Calculated properties

Within PBEsol, Ga4Al2N3P3 in Cm (-4.5% biaxial strain in the (100) plane) is found to have a density of states within about 0.4 eV of the Fermi energy of 0.046 states/eV per atom, an energy relative to the unstrained structure of 39.97 meV per atom and an average in-plane normal stress (+ tensile, − compressive) of -9.386 GPa.